Simulation summary

* Co<sub>2</sub>O<sub>4</sub>Zn in #227, temperature: 300: r²SCAN+U lattice thermal conductivity along the c axis at 300 K (BTE, r2SCAN+U) 61.52 W/mK
* AsCdPSi in #9, temperature: 300: r2SCAN largest principal value of the r2SCAN BTE lattice thermal conductivity tensor at 300 K 10.81 W/mK, isotopically pure average lattice thermal conductivity at 300 K (r2SCAN, BTE) 10.40 W/mK, 4-phonon to total scattering rate ratio for heat-carrying modes (phonon BTE, r2SCAN, 300 K) 10.1 %, MFP below which phonons contribute 50% of κ<sub>lat</sub> at 300 K (r²SCAN, BTE) 407.3 nm, lattice contribution to the thermal conductivity along a at 300 K (Boltzmann transport, r2SCAN functional) 10.57 W/mK, r2SCAN lattice thermal conductivity κ<sub>L</sub> in the b direction at 300 K from the phonon Boltzmann equation 9.62 W/mK
* Ga<sub>6</sub>SnTe<sub>10</sub> in #5, (111) facet: r²SCAN+rVV10 surface energy per unit area 0.27 J/m2
* Cd<sub>3</sub>O<sub>5</sub>Si in #129, (101) facet: r2SCAN (remark: may be polar) surface energy per unit area 1.51 J/m2
* La<sub>2</sub>O<sub>12</sub>W<sub>3</sub> in #15: r2SCAN MFP below which phonons contribute 50% of κ<sub>lat</sub> at 300 K (r²SCAN, BTE) 18.9 nm, 4-phonon to total scattering rate ratio for heat-carrying modes (phonon BTE, r2SCAN, 300 K) 10.2 %
* Ba<sub>2</sub>Rh<sub>2</sub>Sn in #71: r²SCAN+rVV10, from the Fermi surface average unscreened plasma frequency 3.42 eV
* Cu2MgGeTe4 in I-42m: Meep, on r²SCAN+rVV10 with the gap of HSE06 wire grid polarizer contrast ratio at 193 nm 26.2 dB, transmission of the wire grid at 193 nm 30 %
* post-perovskite CaO<sub>3</sub>Pt: r2SCAN density 8.24 g/cm3, formation energy with respect to competing phases -15 meV per atom, energy of cohesion 5.03 eV atom⁻¹
* Fe3Pd8 in C2/m: r2SCAN width of the hyperbolic energy window 0.00 eV, chroma 1, perceptual lightness L* 86, red–green coordinate a* 0.00, CIE b* 1, minimum plasma frequency over polarization directions 4.57 eV
* Pt<sub>2</sub>Te<sub>3</sub> in #166: r²SCAN+rVV10 magnetization M 0.00 μ_B/atom
* Na<sub>2</sub>O<sub>2</sub> in #189: r²SCAN0 magnetization M 0.00 μ_B/atom
* Ca2BeSi2O7 in P-421m: revTPSS density 3.09 g/cm3; vs expt.: density 3.03 g/cm³ (gugiaite)